| Compound | Symmetry | Method | Result |
|---|---|---|---|
| Bi2Sb2SeTe5 | P2/m, #10 | PBE+D3(BJ) | average distance between Sb and its 6 nearest neighbours 3.034 Å |
| Y4Bi2NbSbO14 | C2/m, #12 | DFT-PBE | average distance between Sb and its 6 nearest neighbours 1.986 Å; average distance between Nb and its 6 nearest neighbours 1.985 Å |